Ti6Sn2As (space group P-62m, No. 189) by PBEsol → formation energy -0.59 eV per atom